Simulation summary

RPBE-D3//r²SCAN+rVV10 run on HBr adsorbate on a bare β-Si3N4(10-10) slab, coverage 0.76 per nm², reacted: split into Br (on Si) and H (on N), 1 Br-H bond opened (remark: not checked against measurements; other products may be lower) finished: ΔE_ads, reactive, from the gas phase (exothermic < 0) = -3.90 eV
ωB97M-V//r²SCAN+rVV10 run on HBr adsorbed on a bare anatase TiO2(001) slab, coverage 0.78 per nm², reacted: split into Br (on Ti) and H (on O), 1 Br-H bond opened (remark: not checked against measurements; the real surface's reconstruction is left out; the surface is metastable, as it has a lower form; other products may be lower) finished: ΔE_ads, reactive, from the gas phase (exothermic < 0) = -2.20 eV
RPBE-D3//r²SCAN+rVV10 run on SrO-terminated tetragonal SrTiO3(001), hydroxylated with 3.3 two-Sr-bridging OH and 3.3 lattice OH per nm², with SiH2Cl2 adsorbed, coverage 0.83 per nm², reacted: split into SiH2Cl (on O and Sr) and Cl (on Sr), 1 Si-Cl bond opened (remark: not checked against measurements; the real surface's reconstruction is left out; the surface is metastable, as it has a lower form; other products may be lower) finished: ΔE_ads, reactive, from the gas phase (exothermic < 0) = -2.10 eV
r²SCAN+rVV10 run on adsorbed CF2 on a bare α-Al2O3 (1-102) surface, coverage 0.82 per nm², reacted: split into CF (on Al and O) and F (on Al), 1 C-F bond opened (remark: not checked against measurements; other products may be lower) finished: ΔE_ads, reactive, from the gas phase (exothermic < 0) = -3.77 eV
RPBE-D3//r²SCAN+rVV10 run on hexafluoroacetylacetone (enol) adsorbed on fluorinated bixbyite In2O3(111), with 3.4 bridging F per nm², coverage 0.56 per nm², reacted: split into C5HO2F6 (on In) and H (on O), 1 O-H bond opened (remark: not checked against measurements; other products may be lower) finished: ΔE_ads, reactive, from the gas phase (exothermic < 0) = -1.03 eV
r²SCAN+rVV10 run on XeF2 at the CH3-terminated Si(111) surface, one CH3 per topmost Si, coverage 0.87 per nm², reacted: split into Xe (unbound), CH3F (with CH3 from the surface, unbound) and F (on Si), 2 Xe-F bonds opened (remark: not checked against measurements; other products may be lower) finished: ΔE_ads, reactive, from the gas phase (exothermic < 0) = -4.73 eV
r²SCAN+rVV10 run on NF3 adsorbed on bare In0.5Ga0.5As(110), coverage 0.69 per nm², reacted: split into NF2 (on As) and F (on Ga and In), 1 F-N bond opened (remark: this method missed its lab check; the alloy is an ordered stand-in; other products may be lower) finished: ΔE_ads, reactive, from the gas phase (exothermic < 0) = -2.39 eV
RPBE-D3//r²SCAN+rVV10 run on atomic N on the (101) surface of α-cristobalite SiO2 covered with 4.9 OCH3 per nm², coverage 0.61 per nm², reacted: NH2 (with H2 from the surface, on C) (remark: not checked against measurements; other products may be lower) finished: ΔE_ads, reactive, from the gas phase (exothermic < 0) = -3.42 eV
HSE06-D3//r²SCAN+rVV10 run on InMe3 adsorbed on GaN(0001), with H on three in four of the top Ga atoms, coverage 0.95 per nm², reacted: split into InCH3 (on Ga), CH3 (on Ga) and CH4 (with H from the surface, unbound), 2 In-C bonds opened (remark: not checked against measurements; the slab has an unscreened polarization field; other products may be lower) finished: ΔE_ads, reactive, from the gas phase (exothermic < 0) = -3.17 eV
r²SCAN+rVV10 run on adsorbed SiH2I2 on clean GaAs(110), coverage 0.74 per nm², reacted: split into SiH2I (on As) and I (on Ga), 1 I-Si bond opened (remark: this method missed its lab check; other products may be lower) finished: ΔE_ads, reactive, from the gas phase (exothermic < 0) = -1.70 eV
RPBE-D3//r²SCAN+rVV10 run on SiMe3(NMe2) adsorbed on bare diamond(100), with symmetric dimers (2×1), coverage 0.99 per nm², reacted: split into SiC4H12N (on C) and CH3 (on C), 1 Si-C bond opened (remark: the same calculation in r2SCAN+rVV10 missed its lab check; other products may be lower) finished: ΔE_ads, reactive, from the gas phase (exothermic < 0) = -3.18 eV
ωB97M-V//r²SCAN+rVV10 run on hydroxylated wurtzite ZnO(0001) (5.6 bridging OH per nm²) with adsorbed SiH2I2, coverage 0.92 per nm², reacted: split into SiH2 (on O) and 2 × I (on Zn), 2 I-Si bonds opened (remark: not checked against measurements; the slab has an unscreened polarization field; other products may be lower) finished: ΔE_ads, reactive, from the gas phase (exothermic < 0) = -5.56 eV
rev-vdW-DF2//r²SCAN+rVV10 run on H2O2 adsorbed on fluorinated bixbyite Y2O3(111), with 3.1 bridging F per nm², coverage 0.52 per nm², reacted: split into O2H (on Y) and H (on O), 1 O-H bond opened (remark: not checked against measurements; other products may be lower) finished: ΔE_ads, reactive, from the gas phase (exothermic < 0) = -2.08 eV
rev-vdW-DF2//r²SCAN+rVV10 run on hexafluorobutadiene adsorbed on Ge(100)-(2×1), with one OH and one H on each dimer, and every OH on the same side of the row, coverage 0.78 per nm², reacted: C4HOF6 (with OH from the surface, on Ge) (remark: not checked against measurements; other products may be lower) finished: ΔE_ads, reactive, from the gas phase (exothermic < 0) = -1.34 eV
r²SCAN+rVV10 run on HBr adsorbed on zinc-blende ZnS(110) with a H2S layer of one per top Zn, 1/3 split into SH and H, coverage 0.82 per nm², reacted: split into Br (on Zn) and H (on S), 1 Br-H bond opened (remark: not checked against measurements; other products may be lower) finished: ΔE_ads, reactive, from the gas phase (exothermic < 0) = -0.70 eV
RPBE run on adsorbed HBr on clean IrO2(110), coverage 0.83 per nm², reacted: split into Br (on Ir) and H (on O), 1 Br-H bond opened (remark: the same calculation in r2SCAN+rVV10 missed its lab check; the thin slab distorts) finished: ΔE_ads, reactive, from the gas phase (exothermic < 0) = -2.24 eV